Simulation summary

- tetragonal TiIr₄Zn₂Ga intermetallic (space group P4/mmm), neutral gallium vacancy defect, 32-atom supercell, referenced to the pure elements: r2SCAN+SOC (remark: doubtful: it includes the strain energy of another functional's geometry) defect formation enthalpy ΔHf 3.46 eV
- tetragonal Ir₂PtNiAl₄ intermetallic (space group P4mm), (110) slab, 8.3 Å thick film: PBEsol (remark: doubtful) DOS within ~0.2 eV of EF 0.407 states/eV per atom
- tetragonal LaSc₂Al₂ intermetallic (space group P4/mbm), (100) slab, 12.8 Å thick film: r²SCAN mean distance to the closest neighbouring atom 2.970 Å, z_max − z_min of the slab's atomic positions 11.34 Å, closest atom–atom distance 2.910 Å
- orthorhombic Ti₄NiAl₇ intermetallic (space group Immm), neutral aluminum vacancy defect (next to 6 Al, 2 Ni and 4 Ti), 36-atom supercell, referenced to the pure elements: PET-MAD-S 1.6 (machine-learned potential) defect formation enthalpy ΔHf 2.49 eV